DFT results

TlPuSn2Cl8 (space group P-1) was studied in r2SCAN+U, where its principal component of the electric field gradient at the thallium site equals -7.80 ×10²¹ V/m², its asymmetry parameter η of the Tl EFG tensor equals 0.52, its principal component of the electric field gradient at the tin site equals -15.2 ×10²¹ V/m² and its asymmetry parameter η of the Sn EFG tensor equals 0.26.
Within r2SCAN, YbPd (space group Pnma) is found to have an average volume of ytterbium atoms by Bader partitioning of 17.1 Å³ and an average volume of palladium atoms by Bader partitioning of 27.0 Å³.
Within r2SCAN, BaZnF4 (space group I41/a) is found to have a formation enthalpy of -3.36 eV atom⁻¹.
Within r2SCAN+rVV10, C13H22O3 (space group P21) is found to have a formation enthalpy of -0.28 eV atom⁻¹.
Within r2SCAN, Sr5TaN5 (space group Pbcm) is found to have an occupation n_5d per Ta atom of 3.0, a barycentre of the filled part of the Ta 5d band referenced to the valence band edge Ev of -2.52 eV, an occupation n_2p per N atom of 4.6 and a barycentre of the filled part of the N 2p band referenced to the valence band edge Ev of -1.38 eV.
ordered LiIn0.5Ga0.5S2 (space group I-4) was studied in HSE06, where its theoretical Eg (direct) equals 3.68 eV and its theoretical Eg (with SOC) equals 3.67 eV.
Within r2SCAN, CrFe3Ni6 (space group P21/m) is found to have a formation enthalpy of -0.04 eV atom⁻¹.
MgRh4Zn2Ga (space group P4/mmm) was studied in r2SCAN, where its NN Rh–Ga separation equals 2.58 angstrom, its NN Rh–Zn separation equals 2.58 angstrom and its NN Mg–Rh separation equals 2.64 angstrom.
Within HSE06, CaB5O8(OH)·H2O (space group P21/c) is found to have a theoretical Eg (direct) of 7.40 eV and a theoretical Eg (with SOC) of 7.33 eV.
Within r2SCAN+rVV10, BaMgS2 (space group Cmcm) is found to have an average volume of barium atoms by Bader partitioning of 26.7 Å³, an average volume of magnesium atoms by Bader partitioning of 6.1 Å³ and an average volume of sulfur atoms by Bader partitioning of 35.6 Å³.
Within r2SCAN, the 119Sn Mössbauer spectrum of La4SnGeN (space group Cmcm) is found to have a Sn Mössbauer isomer shift with respect to CaSnO3 or SnO2 of 1.84 mm/s, a nuclear quadrupole splitting of Sn of 0.48 mm/s, a principal component of the electric field gradient at the tin site of -5.49 ×10²¹ V/m² and an asymmetry parameter η of the Sn EFG tensor of 0.54.
Within r2SCAN+U, K2SrNp2O7 (space group I4/mmm) is found to have a distance to the convex hull of 48 meV per atom and a ρ_calc of 6.09 g/cm³.
Sr2Zn2In3 (space group Cmcm) was studied in r2SCAN, where its ε2 at 0.5 eV excluding the intraband (Drude) term equals 76, its ε2 at 0.75 eV excluding the intraband (Drude) term equals 38, its ε2 at 1 eV excluding the intraband (Drude) term equals 23, its ε2 at 1.25 eV excluding the intraband (Drude) term equals 24, its ε2 at 1.5 eV excluding the intraband (Drude) term equals 21 and its ε2 at 2 eV excluding the intraband (Drude) term equals 22.
Hf2Zr6Co3Au (space group C222) was studied in r2SCAN, where its maximum spin moment within an atomic sphere equals 1.19 μB.
W4Mo5 (space group I4/mmm) was studied in r2SCAN, where its R(450 nm) equals 57 %, its R(550 nm) equals 57 %, its R(633 nm) equals 58 % and its R(650 nm) equals 58 %.
Within r2SCAN, Y2Ni4PdGa3 (space group P-4m2) is found to have an ε2 at 0.5 eV excluding the intraband (Drude) term of 99, an ε2 at 0.75 eV excluding the intraband (Drude) term of 61, an ε2 at 1 eV excluding the intraband (Drude) term of 35, an ε2 at 1.25 eV excluding the intraband (Drude) term of 26, an ε2 at 1.5 eV excluding the intraband (Drude) term of 21 and an ε2 at 2 eV excluding the intraband (Drude) term of 17.